First-principles data

cubic Mg$_4$TeSe$_3$ (space group Pm$\bar{3}$m, No. 221) / PBEsol0 (remark: doubtful: it includes the strain energy of another functional's geometry) / E$_{mix}$ (ref. MgSe and MgTe, both Fm$\bar{3}$m) 46.81 meV atom⁻¹